Computed values

Formula	System	Theory	Remark	Result
monoclinic HfO2(010) between Mo(110) electrodes with 5.6 more O per nm²	O atom (bonded to 1 Hf at 2.08 Å and 3 Mo at 2.11 to 2.34 Å; 1.4 Å outside the electrode's outer plane) in a stack	LAK ΔSCF on r2SCAN geometries	atoms' shifts narrowly missed their lab check; one small model of the interface; the shift's zero is unsure by a few tenths of an eV	core-level O 1s binding-energy shift (relative to the mean line 3 to 5.5 Å from the metal in the monoclinic HfO2(010)) -0.32 eV
CH$_3$C(CH$_2$)CH$_2$ adsorbed on NiAl(110) exposing both Al and Ni atoms	-	optB88-vdW//rev-vdW-DF2	the same calculation in rev-vdW-DF2 missed its lab check	formation energy (against CH4(g) and H2(g)) 3.27 eV
a-InGaZnO$_4$ at a low density of 5.24 g/cm³	Zn atom (bonded to 4 O; 3.70 Å from the defect) at interstitial H (charge -1; as H on metal; nearest metals Zn at 1.7 Å, Zn at 1.8 Å, In at 3.1 Å, In at 3.4 Å and Zn at 3.7 Å)	LAK on r2SCAN geometries	such values missed their lab check; a learned potential made the glass; the structure isn't a minimum in HSE06; usually not the lowest form at this charge; includes a lasting rearrangement of the glass	quadrupole coupling C_Q of ⁶⁷Zn 26.8 MHz
gas-phase dissociative ionization e⁻ + SH(OiPr) → SH⁺ + OiPr + 2 e⁻	-	ωB97M-V//ωB97X-D3(BJ)	not checked against measurements	thermochemical threshold energy at 0 K 13.01 eV